Computed values

Th6Pd5Ag3 (R3); r²SCAN; average volume per atom: 23.7 Å³/atom
Cs2AuSbCl6 (Fm-3m); HSE; theoretical minimum direct energy gap: 2.28 eV
orthorhombic KTa2O5 (Cmmm); r2SCAN+rVV10; minimum plasma energy over polarizations: 2.95 eV; solar absorptance α_s (flat surface): 56 %; −Re(ε)/Im(ε) at a wavelength of 633 nm: 0.00; 633 nm reflectivity: 37 %
A15 Zr3Au (Pm-3n); r²SCAN; magnetic moment per atom: 0.00 μB/atom